{"compound": "gaseous CHFI", "system": "name: fluoroiodomethyl radical", "method": "binary-encounter-Bethe (BEB) theory on G0W0 levels//ωB97X-D3(BJ)", "remark": "not checked against measurements", "total electron-impact ionization cross section at 10 eV [Å²]": 0.0945, "total electron-impact ionization cross section at 12 eV [Å²]": 0.676, "total electron-impact ionization cross section at 15 eV [Å²]": 1.88, "total electron-impact ionization cross section at 20 eV [Å²]": 3.66, "total electron-impact ionization cross section at 30 eV [Å²]": 6.18, "total electron-impact ionization cross section at 50 eV [Å²]": 8.08}
{"compound": "SiH2F2(ads) → SiH2F(ads) + F(ads) on the Ir(100) surface", "method": "r2SCAN+rVV10//rev-vdW-DF2", "remark": "the same calculation in rev-vdW-DF2 missed its lab check; it probably has a faster way to split; only an estimate, as no saddle converged; a reactant or product has no intact minimum", "TS energy vs. gas-phase reactant [eV]": -0.39}
{"compound": "reactant complex (RC) for the insertion reaction TaBr5 + GeH2 → Ta(GeH2Br)Br4 in the gas phase", "system": "singlet spin state", "method": "PBE0-D3(BJ)//ωB97X-D3(BJ)", "remark": "not checked against measurements", "enthalpy change from the free reactants at 298 K [kJ/mol]": -126.7}
{"compound": "Al2AsSb", "space_group": "#115", "system": "Rh(Al), ordered structure, atoms exchanged with the bulk elements", "method": "r2SCAN+rVV10 with HSE06 band edges", "remark": "not checked against measurements", "formation energy for EF in the middle of the band gap [eV]": 1.71, "defect charge state q (EF at midgap) [e]": 0.00}
{"compound": "SiMe3(NHSiMe3) adsorbed on bare bixbyite In2O3(111)", "system": "undissociated, 0.56 molecules/nm²", "method": "r2SCAN+rVV10", "remark": "not checked against measurements; at best metastable, as a reacted form is lower in r2SCAN+rVV10", "adsorption energy E_ads (negative = exothermic) [eV]": -1.39}
{"compound": "monoclinic hafnium oxide", "space_group": "#14", "system": "nearest-neighbor C(O)–Sc(Hf) pair, charge +1, spin 1, on the O site with 3 Hf at a mean 2.08 Å, about C1 symmetry, nucleus: Sc with 6 O at 2.06 to 2.19 Å and 1 C at 2.31 Å, part of the defect, 2.31 Å from the atom with the most spin", "method": "DD-PBE0 on HSE06 geometries", "remark": "the ground state is unsure", "net spin within the atom's Voronoi cell [electrons]": 0.100}
{"compound": "the reaction Al(N(CH3)2)F* → AlF* + N(CH3)2* on Al-terminated D023-ZrAl3(110)", "method": "RPBE//rev-vdW-DF2", "forward activation barrier from the adsorbed reactant [eV]": 0.78}
{"compound": "gaseous MoSF2", "system": "name: difluorosulfidomolybdenum", "method": "binary-encounter-Bethe (BEB) theory on G0W0 levels//ωB97X-D3(BJ)", "remark": "not checked against measurements", "total electron-impact ionization cross section at 10 eV [Å²]": 0.0237, "total electron-impact ionization cross section at 12 eV [Å²]": 0.372, "total electron-impact ionization cross section at 15 eV [Å²]": 1.52, "total electron-impact ionization cross section at 20 eV [Å²]": 3.79, "total electron-impact ionization cross section at 30 eV [Å²]": 7.04, "total electron-impact ionization cross section at 50 eV [Å²]": 9.73}
{"compound": "bilayer of H-WSeTe (Se-W-Te from the bottom) in AbA CbC stacking", "system": "stacking listed bottom to top, anions in uppercase", "method": "DFT (LDA)", "remark": "not checked against measurements", "vacuum-aligned VBM (upper-side vacuum) [eV]": -4.376, "conduction band edge Ec relative to the vacuum level on the upper side [eV]": -3.438}
{"compound": "α-cristobalite SiO2(101) with a single-silanol density of 4.9 nm⁻²", "system": "band of the O-H stretch of hydrogen-bonded OH bonded to Si (one mode per cell) at the reacting site after the step O-Hf(OMe)3* → O-HfH(OMe)2* + H2C=O (earlier: Hf(OMe)4 monomer binds at O-H and loses OMe as MeOH), simulation cell of 1.6 nm²", "method": "r2SCAN+rVV10", "remark": "the product may have lower forms", "mean bond distance of the stretching bonds [Å]": 0.986, "longitudinal Cartesian force constant between the bonded atoms [eV/Å²]": 37.9, "hydrogen-to-oxygen distance in the hydrogen bond [Å]": 1.73}
{"compound": "•N≡Ga3 dangling bond with an added F, near the interface of SiO2 on polar-face GaN", "system": "depth 1.0 Å in the GaN, N-polar (000-1) face against SiO2, interface 2", "method": "HISS", "remark": "one site in one model; a lower structure may be missing; the passivant doesn't stay bonded at the defect; the defect moves or rebonds away from this site; the same calculation in HSE06 missed its lab check", "E(0/-1) − EV, with EV of GaN [eV]": 2.00, "E(-1/-2) − EV, with EV of GaN [eV]": 2.66}
{"compound": "4H-SiC(0001) slab with one OH adsorbed on every first-layer Si atom", "system": "band of the antisymmetric Mo-O stretch of O bonded to Mo (mixed with the Si-O stretch of O bonded to Mo and Si; one mode per cell) at the reacting site after the step O-H* + MoO2Cl2 → O-MoO2Cl* + HCl, simulation cell of 1.0 nm²", "method": "rev-vdW-DF2", "remark": "an idealized termination; the product may have lower forms", "mean bond distance of the stretching bonds [Å]": 1.697}